DFT (PBE) predicts that orthorhombic CSiO4 (Fmmm) (under 6 GPa pressure) has an a of 4.775 Å, a lattice parameter b of 12.17 Å, a unit-cell edge length c of 11.28 Å, a mass per unit volume of 2.110 g/cc, a ⟨d_NN⟩ of 1.439 Å and a ⟨d_NN⟩ (C site, 4-fold coordination) of 1.381 Å. DFT (PBE) predicts that trigonal magnesium zinc oxide Mg2ZnO3 (P-3m1) has an a of 3.028 Å, a unit-cell edge length c of 7.395 Å, a mass per unit volume of 4.580 g/cc, a ⟨d_NN⟩ of 2.128 Å, a smallest first-neighbour distance of zinc of 2.167 Å and a distance from zinc to the furthest atom in its first coordination sphere of 2.167 Å.